DFT results

RPBE gives Ag2Lu (I4/mmm) a lattice parameter a of 3.723 angstrom and a unit cell dimension c of 9.314 angstrom. When it is measured, a = 3.628, c = 9.113 Å (MoSi2 type).

DFT (LDA) predicts that Mg-Si co-doped wurtzite GaN with 4.17% Mg and 4.17% Si on the cation sites (stress-free, one quasi-random Ga44Mg2Si2N48 cell) (remark: not checked against measurements) has a lattice parameter a of 3.149 angstrom and a c-axis length of 5.132 angstrom.

DFT-PBEsol gives Hf0.5Zr0.5O2:Lu (Pca2₁, 6.25% cation-site substitution, 1.56% of O sites vacant for charge balance) ((111) film at 0% biaxial strain, one quasi-random Hf15Zr15Lu2O63 cell) (remark: not checked against measurements) a lattice parameter a of 5.242 angstrom, a b lattice parameter of 5.045 angstrom and a c-axis length of 5.086 angstrom.

r²SCAN+rVV10 gives polar orthorhombic (Pca21) HfO2 with Y on 6.25% of the cation sites and compensating vacancies on 1.56% of the O sites ((111) film at -1% biaxial strain, one quasi-random Hf30Y2O63 cell) (remark: not checked against measurements) a lattice parameter a of 5.217 angstrom, a b lattice parameter of 5.017 angstrom and a c-axis length of 5.065 angstrom.

r²SCAN+rVV10 gives tin-alloyed rutile TiO2 containing 5 Sn in place of Ti per 8 formula units (one quasi-random cell, stress-free, space group Imm2, the ideal rutile cell's axes a ≤ b) (remark: not checked against measurements) a lattice parameter a of 4.694 angstrom, a b-axis lattice constant of 4.694 angstrom, a cell length c of 3.110 angstrom, a cell volume per formula unit of 34.27 Å3 and a max. cell-angle deviation from 90° of 0.2 degrees.

hybrid DFT (HSE06) predicts that Hf0.5Zr0.5O2:Gd (Pca2₁, 18.8% cation-site substitution, 4.69% of O sites vacant for charge balance) (stress-free, one quasi-random Hf13Zr13Gd6O61 cell) (remark: not checked against measurements; the polar phase is strongly distorted; a more distorted form of the stress-free polar phase is lower) has a lattice parameter a of 5.266 angstrom, a b lattice parameter of 5.146 angstrom and a c-axis length of 5.160 angstrom.

DFT-PBEsol gives zb-GaN:Li,Zr with Li on 4.17% and Zr on 8.33% of cation sites (stress-free, one quasi-random Ga42Zr4Li2N48 cell) (remark: not checked against measurements) a lattice parameter a of 4.542 angstrom.

r²SCAN+rVV10 predicts that the (21-30) 180° domain wall in wurtzite Al0.500Sc0.500N (an IDB* with a kink every 2½ cells, whose step moves those kinks, one random arrangement of 216 sites) has a single-domain lattice parameter a of 3.376 angstrom and a monodomain lattice parameter c of 4.856 angstrom.

DFT-PBEsol gives (Mg, O)-codoped zb-Al0.75Sc0.25N (Mg on 4.17% of cation sites, O on 4.17% of anion sites) (stress-free, one quasi-random Al34Sc12Mg2N46O2 cell) (remark: not checked against measurements) a lattice parameter a of 4.504 angstrom.

DFT-PBEsol gives Si (Fd-3m) (under a constant hydrostatic tension of 2 GPa) a lattice parameter a of 5.477 angstrom.

DFT (LDA) predicts that lanthanum-doped AlN, hexagonal BN-like polymorph with planarity enforced, 8.33% cation-site doping (clamped to the wurtzite phase's (0001) plane at +1% biaxial strain, one quasi-random Al44La4N48 cell) (remark: not checked against measurements) has a lattice parameter a of 3.193 angstrom and a c-axis length of 4.548 angstrom.

DFT (LDA) gives layered hexagonal (held flat) GaN with Sc on 33.3% of the cation sites (clamped to the wurtzite phase's (0001) plane at -2% biaxial strain, one quasi-random Ga32Sc16N48 cell) (remark: not checked against measurements) a lattice parameter a of 3.204 angstrom and a c-axis length of 4.962 angstrom.

DFT-PBEsol predicts that zb-AlN:Zn,Ta with Zn on 8.33% and Ta on 4.17% of cation sites (stress-free, one quasi-random Al42Zn4Ta2N48 cell) (remark: not checked against measurements) has a lattice parameter a of 4.413 angstrom.

DFT (r2SCAN) gives Pca2₁ HfO2 with 6.25% Si on the cation sites ((001) film at -1% biaxial strain, one quasi-random Hf30Si2O64 cell) (remark: not checked against measurements) a lattice parameter a of 5.245 angstrom, a b lattice parameter of 4.947 angstrom and a c-axis length of 5.060 angstrom.

r²SCAN+rVV10 predicts that TiO2:Al (rutile, 2 Al_Ti + 1 V_O in 8 f.u.) (lowest arrangement found, (110) film clamped to the lattice of RuO2, space group Cm, the ideal rutile cell's axes a ≤ b) (remark: not checked against measurements) has a lattice parameter a of 4.462 angstrom, a b-axis lattice constant of 4.462 angstrom, a cell length c of 3.106 angstrom, a cell volume per formula unit of 30.91 Å3 and a max. cell-angle deviation from 90° of 1.6 degrees.

DFT (LDA) predicts that Ca-Ti co-doped wurtzite AlN with 16.7% Ca and 16.7% Ti on the cation sites ((0001) film at -1% biaxial strain, one quasi-random Al32Ca8Ti8N48 cell) (remark: not checked against measurements) has a lattice parameter a of 3.197 angstrom and a c-axis length of 5.092 angstrom.